When Al2 Ti1 V1 [I4/mmm, tetragonal] is calculated with DFT-HSE06, the DOS near EF (about ±0.2 eV) is 0.407 states/eV per atom and the mean Fermi velocity ⟨vF⟩ is 4.742 10⁵ m/s.

We ran DFT-HSE06 on Ga2 Sc1 Zn4 [P2/m, monoclinic] and found that its mean atomic volume is 17 Å3/atom.